Simulation summary

Q: What does r2SCAN+rVV10 give for tetragonal In2AgAsSe2 (space group I-4m2)?
A: The mean on-site force constant Φ_ii of Ag is 50 N/m, the mean on-site force constant Φ_ii of In is 131 N/m, the mean on-site force constant Φ_ii of As is 160 N/m and the mean on-site force constant Φ_ii of Se is 115 N/m.

Q: What does r2SCAN+rVV10 give for tetragonal SnAl2Te (space group I-42d)?
A: The mean on-site force constant Φ_ii of Al is 116 N/m, the mean on-site force constant Φ_ii of Sn is 148 N/m and the mean on-site force constant Φ_ii of Te is 104 N/m.

Q: What does DFT-r2SCAN give for rhombohedral Ca3GeN3 (space group R-3)?
A: The mean on-site force constant Φ_ii of Ca is 125 N/m, the mean on-site force constant Φ_ii of Ge is 344 N/m and the mean on-site force constant Φ_ii of N is 171 N/m.

Q: What does DFT-r2SCAN give for trigonal Pb3Mg3TeO14P2 (space group P321)?
A: The mean on-site force constant Φ_ii of Pb is 98 N/m, the mean on-site force constant Φ_ii of Mg is 206 N/m, the mean on-site force constant Φ_ii of P is 978 N/m, the mean on-site force constant Φ_ii of Te is 784 N/m and the mean on-site force constant Φ_ii of O is 283 N/m.